First-principles data

Calculations on Ca on Hf's site next to a vacancy of O in monoclinic HfO2 in P21/c (charge +1, spin 1/2, on the O site with 3 Hf at a mean 2.08 Å, about C1 symmetry, nucleus: O with 2 Hf at 2.12 to 2.23 Å and 1 Ca at 2.26 Å, with the most spin) with PBEsol on HSE06 geometries (remark: this charge is never the stable one) yield an a_iso(¹⁷O) of -21.3 MHz, an anisotropic ¹⁷O hyperfine coupling constant b (A∥ = a + 2b) of -82.9 MHz, a CQ(¹⁷O) of -9.11 MHz and a ∫(ρ↑ − ρ↓) dV over the atom's Voronoi cell of 0.564 electrons.